Calculated properties

ZnMoF6 (space group R-3) by r²SCAN+rVV10 → energy of formation -2.67 eV per atom
Ba2CaYTe4 (space group P2/m), Ti substituting for Y, 1 in 4 by r2SCAN meta-GGA → substitution energy 2.13 eV